Q: What does GGA-PBEsol give for cubic MgHf3N4 (Pm-3m) (+1.2% [001]/[110] shear strain)?
A: The density of states within about 0.2 eV of the Fermi energy is 0.150 states/eV per atom, the E_strain is 0.836 meV per atom and the shear stress is 2.025 GPa.

Q: What does GGA-PBEsol give for kotulskite (palladium monotelluride) (P63/mmc) ((10-10) biaxial strain, ε∥ = +2.4%, ε⊥ = 0)?
A: The density of states within about 0.2 eV of the Fermi energy is 0.528 states/eV per atom, the average Fermi velocity is 5.681 10⁵ m/s, the intraband plasma frequency ωp (isotropic average) is 5.764 eV, the orientationally averaged ρλ figure of merit is 10.62 10⁻¹⁶ Ω m², the E_strain is 17.35 meV per atom and the mean in-plane stress σ∥ (positive = tensile) is 5.171 GPa.

Q: What does GGA-PBEsol give for tetragonal Zr3Mo (P4/nmm) (remark: doubtful)?
A: The density of states within about 0.2 eV of the Fermi energy is 1.484 states/eV per atom.

Q: What does DFT-LDA give for cubic Mg2AuRh (Fm-3m) (using the Mg2AuAg cell parameters)?
A: The density of states within about 0.2 eV of the Fermi energy is 0.507 states/eV per atom and the average Fermi velocity is 6.044 10⁵ m/s.

Task: estimate the MN12-L result for monoclinic Sr4CdCuP2As2 (Pm).
Answer: density of states within about 0.2 eV of the Fermi energy 0.393 states/eV per atom

Q: What does r²SCAN give for Lu3C2 (P-3m1)?
A: The density of states within about 0.2 eV of the Fermi energy is 0.389 states/eV per atom.

Q: What does r²SCAN give for orthorhombic Mo2InSn3 (Fmm2)?
A: The density of states within about 0.2 eV of the Fermi energy is 0.580 states/eV per atom.

Task: estimate the PBEsol+SOC result for MnFeB2 (Amm2).
Answer: density of states within about 0.2 eV of the Fermi energy 0.578 states/eV per atom, maximum spin magnetic moment on a single atom 1.962 Bohr magnetons and max. abs. orbital moment on a single atom 0.026 Bohr magnetons

Q: What does AM05 give for rhombohedral Mo2GaC (R3m)?
A: The density of states within about 0.2 eV of the Fermi energy is 0.533 states/eV per atom and the average Fermi velocity is 4.468 10⁵ m/s.

Task: estimate the HSE result for orthorhombic La2AuAg3 (Pmm2) (external pressure of 2 GPa).
Answer: density of states within about 0.2 eV of the Fermi energy 0.640 states/eV per atom

Q: What does DFT-LDA give for trigonal CuInSb (P3m1) (using the AuInSb cell parameters)?
A: The density of states within about 0.2 eV of the Fermi energy is 0.472 states/eV per atom and the average Fermi velocity is 9.155 10⁵ m/s.

Task: estimate the HSE result for hexagonal SrPd5 (P6/mmm).
Answer: density of states within about 0.2 eV of the Fermi energy 0.617 states/eV per atom